Computed values

CaCo2Ga2 (I4/mmm, tetragonal) by hybrid DFT (HSE06) => lowest optical phonon at the zone centre (negative if imaginary) 121.3 cm⁻¹
BiGaSO6 (P312) by hybrid DFT (HSE06) => elastic constant C44 80.38 GPa, Poisson's ratio (Hill average) 0.305, longitudinal speed of sound in a polycrystal 6.413 km/s, transverse speed of sound in a polycrystal 3.395 km/s, elastic Debye temperature 505.2 K
Li2GdZn9 (C2/m) by PBE+U => formation energy -0.22 eV per atom
scheelite-type YVO4, -1.5% uniaxial strain along [001] by DD-RSH-CAM => calculated band gap 5.78 eV; vs measured: unstrained YVO4 (I41/amd): band gap 3.8 eV
Cd2SnGeP4 (Fmm2) by PET-OMat-S+D3(BJ) (machine-learned potential) => energy relative to the I-4 order 34.70 meV/atom
KRhCl6 (R-3) by SevenNet-0 (machine-learned potential) (remark: doubtful: it relaxed to a cell whose proportions differ from the given one's by over 8%) => lowest optical phonon at the zone centre (negative if imaginary) 10.58 cm⁻¹
C2H8ClNOGe (P-1, triclinic), on the lattice of C2H8ClNOSi by DFT (LDA) => calculated band gap 3.89 eV
Li2BaCrO4 (I-42m, tetragonal) by SCAN => electron effective mass 1.58 electron masses
Pt2ZnIn2 (P-3m1, trigonal), at 8 GPa by vdW-DF3-opt2 => density of states within about 0.2 eV of the Fermi level 0.277 states/eV per atom
LuAgPb (P63mc, hexagonal) by DFT (LDA) => density of states within about 0.2 eV of the Fermi level 0.170 states/eV per atom
Ti3VS6 (R-3, rhombohedral) by DFT-PBEsol => formation energy -1.41 eV per atom
PbSi5Ge6 (P3m1, trigonal), at 1 GPa by DFT (r2SCAN) => change in volume -1.319 %
HfSiGe2O8 (P-1, triclinic), P-1 order with 50% unlike pairs by DFT (r2SCAN) => formation energy -2.54 eV per atom
Sr2Ga2Bi (Cmmm, orthorhombic), +3% biaxial strain in the (001) plane by DFT (r2SCAN) => density of states within about 0.2 eV of the Fermi level 0.541 states/eV per atom, energy relative to the unstrained cell 12.12 meV/atom, mean in-plane stress, positive in tension 1.871 GPa
Ge2N2O (Cmc21, orthorhombic), +3.38% shear strain between [100] and [010] by rMGGAC => electron effective mass 0.33 electron masses
LuHBrI (P3m1, trigonal) by r2SCAN+D3(BJ) => volume 23.2 Å³ per atom